Q: What does HSE06 hybrid DFT give for N-decorated O vacancy near the interface of amorphous HfO2 on amorphous In3GaZn2O8 (0.5 Å from interface 1 on the amorphous In3GaZn2O8 side) (remark: one site in one model; shallow levels aren't counted; includes a wider rearrangement of the stack)?
A: The most stable defect charge state with the Fermi energy at the amorphous In3GaZn2O8 valence-band edge is 4 e and the equilibrium charge state at EF = EC in a-In3GaZn2O8 is -1 e.

Task: estimate the r2SCAN meta-GGA result for Mg_In with added H near the a-Al2O3/a-In3GaZn2O8 interface (2.4 Å from interface 1 on the amorphous In3GaZn2O8 side) (remark: one site in one model; shallow levels aren't counted).
Answer: most stable defect charge state with the Fermi energy at the amorphous In3GaZn2O8 valence-band edge 2 e and equilibrium charge state at EF = EC in a-In3GaZn2O8 0.00 e